Calculated properties

HSE03 predicts that the (010) surface of Ta2O5 (space group Cmmm) (19.5 Å film) has a theoretical E<sub>g</sub> of 2.1 eV. Measurements on bulk Ta2O5 (phase not stated) find a band gap of 4.0 eV (approximate).
PBE+D3(BJ) predicts that Si<sub>2</sub>CGe (space group P-4m2) has a theoretical E<sub>g</sub> of 0.0 eV.
DFT (LDA) gives a freestanding sheet of Sb<sub>4</sub>Se<sub>3</sub>Te<sub>3</sub> (space group Pm) (1 layer) a theoretical E<sub>g</sub> of 0.7 eV. Experiment gives bulk Sb2Se1.5Te1.5 (alloy) an optical gap of 0.09 eV (optical properties).
GW (G₀W₀@PBE) gives Al<sub>2</sub>TeSe (space group P-6m2) a theoretical E<sub>g</sub> of 1.6 eV.